DFT results

According to r2SCAN+U, Ti3VSb2(PO4)6 (R3) has an electric field gradient Vzz at V of -0.077 ×10²¹ V/m², an asymmetry parameter of the electric field gradient at V of 0.09, a V quadrupolar coupling magnitude of 0.097 MHz and a highest ν_NQR(V) of 0.021 MHz. According to DFT-r2SCAN, LaNi₄P₃ (P4/mmm) has an average atomic basin volume of lanthanum from Bader analysis of 20.9 Å³, an average atomic basin volume of nickel from Bader analysis of 11.2 Å³ and an average atomic basin volume of phosphorus from Bader analysis of 17.0 Å³. According to r2SCAN+U shifted to the HSE06 gap, Zn2MnNbO6 (P1) has a refractive index at 589 nm for light polarized at 57° to a of 2.20, a principal index of refraction at λ = 589 nm with vibration direction 12° from c of 2.35 and a refractive index at 589 nm in a direction 31° from the b axis of 2.39. According to r2SCAN shifted to the HSE06 gap, Na2ZnB6O11 (C2/c) has a RI at 589 nm (almost normal to the bc plane) of 1.54, an index of refraction for b-polarized light (589 nm) of 1.58 and a principal index of refraction at λ = 589 nm with vibration direction 5° from c of 1.61.